Calculated properties

- calcium tin telluride (CaSnTe2) (space group C2/m), (31-1)-oriented surface: r²SCAN+rVV10 surface energy 0.4 J/m²